Simulation summary

crystal	symmetry	method	remark	energy of formation [eV/atom]
rhombohedral LiO2V	R-3m, #166	PW91	doubtful: it includes the strain energy of another functional's geometry	-2.2